Simulation summary

According to r²SCAN+rVV10, AgBaSeF (P4/nmm) has a theoretical bandgap energy of 1.77 eV.
According to r²SCAN+rVV10, Bi4O7 (Pnma) has a formation energy from the elements of -1.24 eV/atom.
At the r²SCAN+rVV10 level, SrLiP (P63/mmc) shows a highest zone-centre vibrational wavenumber excluding the longitudinal-optical (LO) shift of 415 cm-1, a strength of the most intense infrared absorption line normalised to the summed strength of all lines of 34 %, an IR intensity of the strongest mode of 508 km/mol per formula unit and a ΣI_IR/V (all modes) of 22.87 km/mol per Å³.
At the DFT (r2SCAN) level, LiIrO3 (Pmma) shows a magnetic moment per atom of 0.00 μ_B/atom.
At the DFT (r2SCAN) level, ZrHfH (Cmme) shows a magnetic moment per atom of 0.00 μ_B/atom.
According to DFT (r2SCAN), Au4Mg3LiGe4 (I-42m) (without spin polarization) has a formation energy from the elements of -0.34 eV/atom.
At the a fit to the RPA's screening (on r²SCAN's bands) level, InGa3AsP3 (Cm) shows an inverse screening radius of 1.22 Å⁻¹.
At the DFT (r2SCAN) level, Ti2Nd2O5Se2 (Cmmm) shows a volume per atom of 18.4 Å³/atom.
According to DFT (r2SCAN), Cd3LaTlSe5 (P3m1) has an ε∞ (r2SCAN) of 6.97.
At the DFT (r2SCAN) level, BiNiLaH2 (P63/mmc) shows a theoretical bandgap energy of 0.00 eV.
At the phonons alone in r²SCAN, at 300 K level, Ga2Cu3La (Cmmm) shows a r2SCAN electron mean free path at room temperature of 7.9 nm.
According to DFT (r2SCAN), ilmenite-type VCuO3 (R-3) has a static dielectric constant κ of 36.5.
According to r²SCAN+rVV10, Mg3O4H2 (P-3m1) has a magnetic moment per atom of 0.00 μ_B/atom.
According to DFT (r2SCAN), Li3H2 (R-3m) has a phonon-limited resistivity along the most conductive direction at room temperature of 11.33 uOhm cm.
At the the Bethe-Salpeter equation (on r²SCAN's bands) level, WBa2O3F4 (Cc) (gap: G0W0) shows a S1 exciton binding energy (BSE) of 1.966 eV, a first bright exciton energy above S1 of 756 meV, an energy of the first non-dark singlet exciton relative to the lowest singlet of 110 meV, a total oscillator strength of the lowest bright exciton of 0.27 per nm³, an oscillator strength f of the lowest-energy bright exciton, maximized over light polarization of 0.8 per nm³ and an E(S1) − E(T1) of 351.1 meV.
According to RPBE against the same mixture, TcAs (Pnma) (compare: mixture) has a RPBE energy relative to the mixture of competing phases of 42 meV/atom.